Computed values

atomic S adsorbed on fluorinated α-Al2O3(0001), with 15.3 bridging F per nm², coverage 0.73 per nm² | r²SCAN+rVV10 | minimum nonbonded S(ads)···F(surf) distance 3.16 Å